First-principles data

With r2SCAN, we obtain for a nitrogen–nitrogen defect pair (N_i–N_i) in 4H-carborundum [P63mc, no. 186] (4H polytype, charge -2, Cs symmetry, local vibrational mode: the 5th highest of 6 found about its light atoms, in a phonon gap) (remark: further local modes may be missing) a largest single-atom fractional contribution to the kinetic energy of the mode among 3 nearby carbon atoms of 0.15, a mode kinetic energy fraction on the second of the defect's two N atoms of 0.15, a fractional contribution to the mode kinetic energy from a Si neighbour 1.74 Å away from the N of the defect of 0.14, a fractional contribution to the mode kinetic energy from a C neighbour 1.44 Å away from the N of the defect of 0.09, a normalized kinetic energy distribution (KED) weight of the C atom contributing 2nd most to the mode out of 3 nearby of 0.04 and a fractional contribution of one of the defect's two nitrogen atoms to the kinetic energy of the mode of 0.04.